Task: estimate the r2SCAN result for orthorhombic PbMg$_{2}$O$_{4}$ (space group Imma, no. 74).
Answer: ε$_{∞}$ (r2SCAN) 3.83